* low cristobalite (SiO2): DFT-r2SCAN (remark: doubtful: it includes the strain energy of another functional's geometry) ΔE relative to P6222 -2.16 meV per atom